Simulation summary

Ge on Ga's site next to Mn on Ga's site in wurtzite GaN (space group P63mc) (charge +1, spin 2, about C1 symmetry, nucleus: Mn with 4 N at 1.92 to 2.08 Å, part of the defect and with the most spin) was studied in hybrid DFT (HSE06) (remark: transition-metal guests' couplings missed their lab check; the orbital term is left out, and may be large), where its principal ⁵⁵Mn hyperfine value (smallest in size) equals -48.0 MHz, its principal ⁵⁵Mn hyperfine value (middle in size) equals -85.9 MHz, its principal ⁵⁵Mn hyperfine value (largest in size) equals -146 MHz and its core-polarization part of the isotropic ⁵⁵Mn hyperfine coupling equals -237 MHz.